Calculated properties

AuGaSe2 (P3m1, No. 156)
functional: PET-MAD-S 1.6 (machine-learned potential)
formation energy per atom: -0.26 eV atom⁻¹

Pb2TiSnO6 (P4/mmm, No. 123)
functional: rSCAN
remark: doubtful: it includes the strain energy of another functional's geometry
formation energy per atom: -2.11 eV atom⁻¹

BaHfH6 (R-3m, No. 166)
functional: PBEsol
remark: doubtful: it includes the strain energy of another functional's geometry
formation energy per atom: -0.30 eV atom⁻¹

Sb2Sr2MgFe2O8 (I4/mmm, No. 139)
functional: r2SCAN+rVV10
remark: doubtful: it includes the strain energy of another functional's geometry
formation energy per atom: -1.90 eV atom⁻¹

VTi3Si8 (Pmm2, No. 25)
functional: r2SCAN
remark: doubtful: it includes the strain energy of another functional's geometry
formation energy per atom: -0.47 eV atom⁻¹

AuNi3Sn4 (P2/m, No. 10)
functional: PBEsol
formation energy per atom: -0.27 eV atom⁻¹

Cu2GeSiO6 (R3, No. 146)
functional: LDA
remark: doubtful: it includes the strain energy of another functional's geometry
formation energy per atom: -1.71 eV atom⁻¹

BaPbTi2O6 (Pmm2, No. 25)
functional: PBEsol
formation energy per atom: -2.80 eV atom⁻¹

GaAlAsSb (P3m1, No. 156)
functional: PBEsol
formation energy per atom: -0.18 eV atom⁻¹

InGaAl4N6 (P3m1)
functional: MACE-MPA-0+D3(BJ) (machine-learned potential)
formation energy per atom: -1.10 eV atom⁻¹

EuPtGe3 (I4mm, No. 107)
functional: PBEsol
formation energy per atom: -0.72 eV atom⁻¹

Ru2CoNiSi8 (P2/m, No. 10)
functional: r2SCAN+rVV10
remark: doubtful: it includes the strain energy of another functional's geometry
formation energy per atom: -0.34 eV atom⁻¹